| formula | space group | system | theory | remark | quadrupole coupling eQVzz/h of ⁹¹Zr [MHz] | net spin on the atom (in its Voronoi cell) [electrons] |
|---|---|---|---|---|---|---|
| m-zirconia | - | germanium–magnesium defect pair (Ge_Zr–Mg_Zr), charge -1, spin 1/2, about C1 symmetry, nucleus: Zr with 7 O at 2.04 to 2.29 Å, 6.69 Å from the atom with the most spin | PBEsol on HSE06 geometries | this charge is never the stable one | -24.0 | 0.001 |
| HfZrO4 | Pc | Al on Hf's site next to Ta on Hf's site, polar orthorhombic phase, Hf and Zr in alternate (001) planes, charge +1, spin 1/2, about C1 symmetry, nucleus: Zr with 7 O at 2.01 to 2.37 Å, 2.37 Å from the atom with the most spin | DD-PBE0 on HSE06 geometries | - | -49.3 | -0.007 |